AlCl3 adsorbed on Al-terminated Al3Ti(110) precovered with 15.0 F per nm², 1.4 nm² cell
functional: rev-vdW-DF2
remark: this method missed its lab check on clean surfaces; the surface itself rearranges; the layer rearranges into a lower form than its reference; an adsorbed state may be short-lived; may include a further rebuilding of the surface; it binds differently on the clean surface
change in adsorption energy relative to the clean surface (positive = weaker binding): 1.00 eV

a-InGaZnO (In:Ga:Zn = 3:2:1), O atom (bonded to 2 In, 1 Ga and 1 Zn; 2.86 Å from the defect) at an O vacancy (charge +2; the missing O was bonded to 2 In, 1 Ga and 1 Zn; nearest metals In at 2.4 Å, In at 2.5 Å, Ga at 2.6 Å, Zn at 2.9 Å and Zn at 3.0 Å)
functional: r2SCAN meta-GGA
remark: not checked against measurements; a learned potential made the glass; without the cell's charged background, about 0.2 eV higher per unit of positive charge; with the core hole its sign may differ
ΔE_B(O 1s, initial state) with respect to the pristine-film O average: 0.22 eV
initial-state contribution to the O 1s binding energy shift, referenced to the same atom with no defect present: 0.20 eV

amorphous Ga2O3 (a-Ga2O3), Ga atom (bonded to 6 O; 3.53 Å from the defect) at an O vacancy holding one H (charge +1; as H on metal; the missing O was bonded to 3 Ga; nearest metals Ga at 1.6 Å, Ga at 2.8 Å, Ga at 3.0 Å, Ga at 3.1 Å and Ga at 3.3 Å)
functional: r2SCAN meta-GGA
remark: not checked against measurements; a learned potential made the glass; without the cell's charged background, about 0.2 eV higher per unit of positive charge; with the core hole its sign may differ
ΔE_B(Ga 1s, initial state) with respect to the pristine-film Ga average: -0.03 eV
initial-state contribution to the Ga 1s binding energy shift, referenced to the same atom with no defect present: -0.13 eV

Al6Re (space group No. 63), 0.2 at% Al above stoichiometry
functional: PBEsol + dilute-defect thermodynamics
remark: the same calculation in r2SCAN missed its lab check on diffusion in compounds
effective activation energy for diffusion via Al vacancies along the b axis at 300 °C (formation + migration): 2.00 eV
Q_eff for Al interstitial-mediated diffusion, ∥ b, 300 °C (E_f + E_m): 1.75 eV